Q: What does rev-vdW-DF2 give for a 2D sheet of tungsten trisulphide in No. 130 (1 layer)?
A: The cleavage energy Ecl is 0.31 J/m².

Q: What does r2SCAN+rVV10 give for a 2D sheet of tantalum(IV) sulfide in No. 166 (1 layer)?
A: The cleavage energy Ecl is 0.37 J/m².

Q: What does PBE+D3(BJ) give for a 2D sheet of W3MoS7Te in No. 8 (2 layers)?
A: The cleavage energy Ecl is 0.57 J/m².

Task: estimate the r2SCAN+rVV10 result for a 2D sheet of platinum(IV) sulfide in No. 164 (2 layers).
Answer: cleavage energy Ecl 0.37 J/m²

Task: estimate the rev-vdW-DF2 result for a 2D sheet of WMoO6 in No. 31 (2 layers).
Answer: cleavage energy Ecl 0.30 J/m²

Task: estimate the MACE-MPA-0+D3(BJ) (machine-learned potential) result for a 2D sheet of BiSb3Se2Te4 in No. 8 (3 layers).
Answer: cleavage energy Ecl 0.44 J/m²

Q: What does PBE+D3(BJ) give for a 2D sheet of WMo3S8 in No. 8 (2 layers)?
A: The cleavage energy Ecl is 0.56 J/m².

Task: estimate the PBE+D3(BJ) result for a 2D sheet of InGaSe2 in No. 164 (4 layers).
Answer: cleavage energy Ecl 0.29 J/m²